We ran r²SCAN+rVV10 on rescaled r²SCAN geometries on interstitial N in Ru (space group P63/mmc) (under 1 bar of N2, if no compound forms) (remark: the same calculation in r2SCAN missed its lab check on heats of solution) and found that its log10 of the solubility in N atoms per host atom (100 °C) is -27.8, its log10 of the solubility in N atoms per host atom (400 °C) is -17.4 and its log10 of the solubility in N atoms per host atom (800 °C) is -12.5. We ran r2SCAN on interstitial N in IrSi (space group Pnma) (under 1 bar each of NH3 and H2, if no compound forms) (remark: not checked against measurements) and found that its log10 of the solubility in N atoms per host atom (100 °C) is -32.2, its log10 of the solubility in N atoms per host atom (400 °C) is -17.5 and its log10 of the solubility in N atoms per host atom (800 °C) is -10.5. We ran r2SCAN on interstitial N in NiSi (space group Pnma) (under 1 bar of N2, if no compound forms) (remark: not checked against measurements) and found that its log10 of the solubility in N atoms per host atom (100 °C) is -30.1, its log10 of the solubility in N atoms per host atom (400 °C) is -18.9 and its log10 of the solubility in N atoms per host atom (800 °C) is -13.6. When interstitial N in Mo (space group Im-3m) (under 1 bar of N2, if no compound forms) is calculated with RPBE on rescaled r²SCAN geometries (remark: the same calculation in r2SCAN missed its lab check on heats of solution), the log10 of the solubility in N atoms per host atom (100 °C) is -16.8, the log10 of the solubility in N atoms per host atom (400 °C) is -11.0 and the log10 of the solubility in N atoms per host atom (800 °C) is -8.3. When the bound vacancy–nitrogen pair in Nb (space group Im-3m) (vacancies in equilibrium, under 1 bar of N2, if no compound forms) is calculated with PBEsol on rescaled r²SCAN geometries (remark: not checked against measurements; beyond the dilute limit, so only a formal value), the log10 of the solubility in N atoms per host atom (100 °C) is -1.0 and the log10 of the solubility in N atoms per host atom (400 °C) is -1.9.